When Ca2YbRuO6 (space group P21/c) is calculated with r2SCAN meta-GGA, the net magnetization is 0.0 μ_B/atom.

We ran r2SCAN meta-GGA on RhRbF4 (space group I4/mcm, No. 140) and found that its net magnetization is 0.0 μ_B/atom.

We ran r2SCAN meta-GGA on AgTlS (space group P63/mmc, No. 194) and found that its net magnetization is 0.0 μ_B/atom.

We ran r2SCAN meta-GGA on Cu6NaAs2Se (space group Cm, No. 8) and found that its net magnetization is 0.0 μ_B/atom.